Within PET-OMat-S (machine-learned potential), MgIn2ZnSn2 intermetallic [Ibam, orthorhombic] is found to have a formation enthalpy of -0.01 eV per atom.
Within r²SCAN, Ti5Co7 intermetallic [P-3m1, trigonal] (remark: doubtful: it includes the strain energy of another functional's geometry) is found to have a formation enthalpy of -0.21 eV per atom.